Mn<sub>2</sub>FeNi [P4/mmm], +1.5% (100) biaxial strain by DFT (PBE) (remark: doubtful) → volume per atom 10.7 Å³/atom